According to ωB97X-D3(BJ), gaseous Zr(OMe)4(OH2) (name: aquatetramethoxozirconium) has a distance from the Zr centre to the nearest ligand O atom of 1.928 Å, a longest centre–ligand distance r_max(Zr–O) of 2.436 Å, a smallest O–Zr–O bond angle of 73 ° and a maximum O–Zr–O valence angle of 170 °.

At the LAK on r2SCAN geometries level, a Ga atom (neighbours O at 1.85, 1.86 and 1.87 Å; H at 1.70 Å; nearest metal Ga at 3.06 Å; 1.7 Å from the defect) at an O vacancy holding one H (charge 0; as H on metal; the missing O was bonded to 2 Ga and 1 Zn; nearest metals Ga at 1.8 Å, Ga at 2.0 Å, Zn at 2.4 Å, Ga at 3.6 Å and Ga at 3.7 Å) in amorphous Ga-Zn mixed oxide with a molar Ga-to-Zn ratio of 1:1 (remark: not checked against measurements; a learned potential made the glass; the isotropic part lacks core polarization; this form is never the stable one in HSE06) shows a ⁶⁹Ga Fermi-contact hyperfine constant of 339 MHz, a ⁶⁹Ga hyperfine tensor eigenvalue closest to zero of 321 MHz, a ⁶⁹Ga hyperfine tensor eigenvalue of second-largest magnitude of 321 MHz and a principal ⁶⁹Ga HFCC (largest in magnitude) of 374 MHz.

According to r2SCAN+rVV10, antipolar orthorhombic (Pbca) Hf0.5Zr0.5O2 with Y on 6.25% of the cation sites and compensating vacancies on 1.56% of the O sites (clamped to the polar phase's (111) plane at -1% biaxial strain, in its own lowest orientation, one quasi-random Hf15Zr15Y2O63 cell) (remark: not checked against measurements) has a shortest axis of the pseudocubic unit cell of 5.013 Å, an intermediate axis length of the pseudocubic unit cell of 5.077 Å and a longest pseudocubic axis of 5.233 Å.

According to PW6B95-D3(BJ)//ωB97X-D3(BJ), the gas-phase reaction Al(CH3CH(CH3)O)(CH3)2 + Si(NH2)4 → Al(NHSi(NH2)3)(CH3)2 + CH3CH(CH3)OH (second reactant: a molecular model of an amino group; surface modeled: silicon nitride) (remark: not checked against measurements; the saddle lies below the separated products) has an activation enthalpy at 298 K relative to the separated reactants on the singlet surface of -30.4 kJ mol⁻¹.

At the PBE0-D3(BJ)//ωB97X-D3(BJ) level, electron-attachment-induced OH loss from gas-phase Nb(OH)₂ giving Nb(OH)⁻ (remark: not checked against measurements) shows a 0 K thermochemical threshold energy of 4.82 eV.

According to rev-vdW-DF2//r2SCAN+rVV10, the reaction InI* + F* + HI(g) → InI2* + HF(g) at a top In atom (originally bonded to 6 F) on (01-12) surface of InF₃ (surface area of 1.17 nm² per cell) (remark: not checked against measurements; a state may be metastable) has a ligand uptake energy (negative = exothermic) of -0.08 eV.

According to ωB97M-V//r2SCAN+rVV10, the reaction O-[C4H12NSi]* + Hf(OtBu)4 → O-Hf(OtBu)3* + [C4H12NSi]OtBu (Hf(OtBu)4 = tetrakis(tert-butoxo)hafnium) at a full inhibitor layer of bis(dimethylamino)dimethylsilane (bound by SiMe2(NMe2)2 + H* → SiC4H12N* + C2H7N; 1.7 per nm²) on amorphous HfO₂ with 6.7×10¹⁴ OH/cm² (A = 1.19 nm² per cell) (remark: not checked against measurements; crowded by its periodic images; from a constrained structure, not a true saddle; one patch of a glass that a learned potential made) has a transition-state energy relative to the adsorbed state of 2.24 eV.

According to B2GP-PLYP-D3(BJ)//ωB97X-D3(BJ), the gas-phase dissociative electron attachment e⁻ + SnCl2I → SnCl2⁻ + I (remark: not checked against measurements) has a 0 K thermochemical threshold energy of -0.79 eV.

According to transition-state theory on r2SCAN+rVV10, Cu/Cu(111), single adatom at an A-type step with alternating Cu and Ta edge atoms (remark: this method missed its lab check on barriers; the added element's arrangement is assumed; the prefactor is assumed, and may be tenfold off; only a scale, as the barrier is under 3 kT) has a step-down rate per path via exchange with a step-edge atom at 100 °C of 1.4e+11 s⁻¹, a step-down rate per path via exchange with a step-edge atom at 250 °C of 2.9e+11 s⁻¹ and a step-down rate per path via exchange with a step-edge atom at 400 °C of 4.5e+11 s⁻¹.

At the HSE06 on r2SCAN geometries level, an O atom (bonded to 1 In, 1 Ga and 1 Zn; 3.00 Å from the defect) at interstitial H (charge +1; as a hydroxyl; nearest metals Ga at 2.5 Å, Ga at 2.6 Å, Zn at 2.6 Å, In at 2.7 Å and Ga at 2.9 Å) in low-density amorphous InGaZnO₄ (5.24 g/cm³) (remark: such values missed their lab check; a learned potential made the glass) shows an electric quadrupole coupling constant C_Q of the O-17 nucleus of -4.84 MHz.

At the r2SCAN+rVV10 level, the reaction Si-Si + HF → Si-F + H-Si of one molecule with one Si-Si bond in a-SiC:H with 42 at.% H (modeled as Si₄₀C₄₄H₆₀) (at a 2.48 Å bond chosen as representative, where the Si under attack is bound to 3 C and 1 Si and the departing Si to 3 C and 1 Si, the latter's back bonds at 99°, 107° and 110° to the bond) (remark: barely checked against measurements; the glass is a bond-switching model; other bonds change too; probably about 0.2 eV too low, to judge by coupled cluster on molecules; the highest of 2 saddles) shows a transition-state energy relative to the gas-phase molecule and pristine glass of 1.76 eV and an activation energy relative to the molecule's lowest-energy state next to the bond of 2.19 eV.

At the ωB97M-V//ωB97X-D3(BJ) level, gaseous Ni(CO)3(NH3) (name: amminetricarbonylnickel) shows a Ni 3d weight in the hole orbital created by vertical ionization of 75 %, a C 2p weight in the hole orbital created by vertical ionization of 10 %, an O 2p weight in the hole orbital created by vertical ionization of 6 %, a C 2s weight in the hole orbital created by vertical ionization of 5 % and a root-mean-square (RMS) radius of the orbital from which the electron is removed in vertical ionization of 1.2 Å.

At the rev-vdW-DF2 level, NH₂/Mo(111) (in-plane cell area 1.2 nm²) shows a surface work function at 7.5 adsorbates/nm² of 2.80 eV, a q_Bader per adsorbate (average, 7.5 nm⁻²) of -0.54 e, a surface work function at 9.2 adsorbates/nm² of 2.86 eV, a q_Bader per adsorbate (average, 9.2 nm⁻²) of -0.53 e, a surface work function at 11.6 adsorbates/nm² of 2.94 eV and a q_Bader per adsorbate (average, 11.6 nm⁻²) of -0.51 e.

According to LDA, tetragonal P42/nmc HfO₂ with Y and Ta substituting 12.5% and 12.5% of the cations, respectively (zero stress, one Hf₂₄Y₄Ta₄O₆₄ special quasirandom structure (SQS)) (remark: the same calculation in r2SCAN+rVV10 missed its lab check; the tetragonal cell is distorted, and is tetragonal only on average; functionals disagree widely) has an εr^S (static, mean) of 34.6, a minimum principal static dielectric constant (clamped, constant strain) of 26.8, an ε2^S (static, ε1^S ≤ ε2^S ≤ ε3^S, principal values) of 38.0 and a largest principal static dielectric constant at fixed strain of 38.9.

At the ωB97X-D3(BJ) level, gaseous GaMe3(OH2)⁻ (doublet, in loosely held pieces, anion of: aquatrimethylgallium) (remark: the ion is at best metastable) shows a Hirshfeld charge on Ga of 0.14 e and a Hirshfeld atomic spin population of gallium of 0.59.

According to r2SCAN+rVV10, the reaction [C4H9O3P]H* + MoO2Cl2 → [C4H9O3P]MoOCl2(OH)* at a full inhibitor layer of butylphosphonic acid (bound by BuPO3H2 → PC4H10O3* + ½ H2; 5.6 per nm²) on clean (100)-oriented TiN surface (A = 1.78 nm² per cell) has a Bader net atomic charge of the reacting H at the saddle point of 0.61 e and a Bader net atomic charge of the reacting Mo at the saddle point of 2.25 e.

According to detailed balance with unit sticking on r2SCAN+rVV10//rev-vdW-DF2, adsorbed cyclo[C(CCH₂)CHCHCHCH] on the Ru/Si-terminated CsCl-type RuSi(110) surface (remark: the same calculation in rev-vdW-DF2 missed its lab check on binding energies) has a desorption rate constant at 200 °C, log10(k/s⁻¹) of -10.1, a desorption rate constant at 300 °C, log10(k/s⁻¹) of -4.8 and a desorption rate constant at 400 °C, log10(k/s⁻¹) of -1.2.

At the ωB97M-V//ωB97X-D3(BJ) level, the gas-phase dissociative electron attachment e⁻ + LaEtCl2 → LaEtCl + Cl⁻ (remark: not checked against measurements) shows a 0 K thermochemical threshold energy of 1.89 eV.

At the HSE06 at r2SCAN's lattice level, a defect pair of the H interstitial and a C-for-Si substitution in alpha-quartz silicon dioxide (charge +1, C1 symmetry, local vibrational mode: the 2nd highest of 6) (remark: its lab check passed, but had no case like this) shows a ν_harm of 1576 1/cm.

At the r²SCAN level, interstitial F at the Σ3 (112)[1-10] symmetric tilt grain boundary in fluorite CoSi2 (areal solute density 2.89 atoms/nm²) shows a shortest F–Si interatomic distance of 1.75 Å, a Bader charge of the F solute of -0.95 e and an increase in normal expansion over the pure, solute-free grain boundary of 0.01 Å.

At the optB88-vdW//rev-vdW-DF2 level, the reaction CH3CHNCH3* → CH3CNCH3* + H* on Al-terminated θ-CuAl2(001) (remark: the same calculation in rev-vdW-DF2 missed its lab check) shows an activation energy (Ea) relative to the adsorbed reactant state of 1.11 eV and an ETS relative to the gas-phase reactant of -1.13 eV.

According to PBEsol on HSE06 geometries, interstitial Ta in beta-Si3N4 (space group P63/m) (charge +3, spin 1, about S6 symmetry, nucleus: Ta with 6 N at 2.34 Å, part of the defect and with the most spin) (remark: transition-metal guests' couplings missed their lab check; much of the isotropic part may be the PAW potential's error; the PAW potential made test molecules' isotropic parts too large; the orbital term is left out, and may be large; the isotropic part lacks core polarization) has a ¹⁸¹Ta isotropic hyperfine constant a of -240 MHz.

At the CCSD(T)//PBE0-D3(BJ) level, the gas-phase reaction Hf(NMe2)3(OMe) → HfH(NMe2)3 + HCHO (remark: not checked against measurements; the saddle lies below the separated products) shows a one-step enthalpic barrier at 298 K of 241.2 kJ mol⁻¹.

According to r²SCAN, an O atom (bonded to 2 Ga and 1 Zn at 1.84 to 1.98 Å) in a-In–Ga–Zn–O with cation ratio In:Ga:Zn = 1:3:2 (pristine, quenched model 4) (remark: such values missed their lab check; a learned potential made the glass) has an electric quadrupole coupling constant C_Q of the O-17 nucleus of 5.98 MHz and an electric field gradient asymmetry parameter of 0.51.

At the r2SCAN-D4/SMD//B3LYP-D4 with no outer waters level, aqueous complex formation ([Cd(H₂O)₇]^2+ + H₂PO₄^- = [Cd(H₂PO₄)(H₂O)₅]^+ + 2 H₂O) (ligand, in any protonation state: phosphate) (remark: the same calculation in ωB97M-V/SMD missed its lab check; the method's mean absolute error on like measurements is 8.8 log units) shows a log10 of the stability constant at 25 °C of 5.2.

At the r2SCAN-D4/SMD//B3LYP-D4 level, the splitting of the Ge-H bond of the SiGe model compound Ge(SiH₃)₂(OH)-H by the F⁻ anion in water (3 additional explicit H₂O, etchant at 1 mol L⁻¹, associative reaction path) (remark: this method missed its lab check; ωB97M-V's barriers for Ge and SiGe are far above those from measured etch rates) shows a ΔG‡ at 25 °C (maximum rise in G from the reactants or any prior minimum) of 121.8 kJ mol⁻¹ and a log10 of the reaction rate per bond in 1/s from the Eyring equation at 25 °C with 1 M etchant of -8.5.

According to B2GP-PLYP-D3(BJ)//ωB97X-D3(BJ), the gas-phase dissociative ionization e⁻ + Ni(MeCp)H → Ni(MeCp)⁺ + H + 2 e⁻ (remark: not checked against measurements; a ground state's spin is unsure) has a 0 K thermochemical threshold energy of 9.45 eV.

At the r2SCAN on r2SCAN+rVV10 geometries level, a free-standing (101) film of 8 cation layers cut from polar orthorhombic (Pca21) Hf0.5Zr0.5O2 (polar axis c, Hf and Zr in alternate planes, 1×2 cell, with 3 × (OH⁻ added on the positive face and H⁺ added on the negative face) per 74 Å² cell) (remark: not checked against measurements) shows a bulk energy difference ΔE, parent phase minus monoclinic (P21/c) phase of 54.6 meV per cation.

At the r²SCAN level, an O atom (bonded to 1 In and 2 Ga; 2.74 Å from the defect) at an O vacancy (charge +2; the missing O was bonded to 2 Ga and 1 Zn; nearest metals Zn at 2.1 Å, Ga at 2.7 Å, Ga at 2.9 Å, Ga at 3.3 Å and Ga at 3.3 Å) in amorphous In-Ga-Zn oxide (In:Ga:Zn = 1:2:1) (remark: not checked against measurements; a learned potential made the glass; includes a lasting rearrangement of the glass; without the cell's charged background, about 0.2 eV higher per unit of positive charge; with the core hole its sign may differ) shows a ΔEB(O 1s, initial state) with respect to the pristine-film O average of -0.20 eV and a ΔEB(O 1s, initial state) with respect to the same site in the defect-free cell of -0.39 eV.

According to r2SCAN on r2SCAN+rVV10 geometries, a free-standing (0001) film of 4 cation layers cut from wurtzite (P63mc) GaN (2×2 cell, with 3 × (OH⁻ added on the positive face and H⁺ added on the negative face) per 35 Å² cell) (remark: not checked against measurements; rough, as the bare film leaves this phase) has a formation energy per pair of surface charges from the clean film and H₂O (negative when energetically favoured) of -3.340 eV.

At the ωB97M-V//r2SCAN+rVV10 level, the reaction SiH4(g) + Cl* → SiH3* + HCl(g) (exchange with a surface group; the two bonds swap partners) at a surface Si atom on Cl-covered Si(001)-2×1 (2.36 nm² cell) (remark: not checked against measurements; includes a rearrangement after desorption; other bonds change too) shows an energy cost of desorbing the gaseous product from the surface of -0.06 eV.

At the GGA-PBEsol level, P substituting for Al at the coincidence interface of Al-terminated θ-CuAl2(001) with TiN(001) (1 solute per 0.72 nm², 1:4 surface unit cell match, twist angle 0°, TiN strain 0.3% and 0.3%) (remark: not checked against measurements; an idealized interface, with no sites tried inside the TiN; the solute relaxes over 1 Å off that site) shows a ΔE_seg for the lowest-energy segregation site, bulk CuAl₂ substitutional reference (negative = attractive) of -0.17 eV.